DFT results

r2SCAN gives Sr2SeF2 (No. 139) a conduction-band effective mass of 0.62 m₀. r2SCAN-L gives TiAuAl (I4mm) an enthalpy of formation of -0.40 eV/atom.